DFT results

Formula; Space group; Method; Calculated minimum direct band gap [eV]; Bandgap calculated with spin–orbit coupling (SOC) [eV]
HeZn6O6; No. 200; HSE06; 3.06; 3.04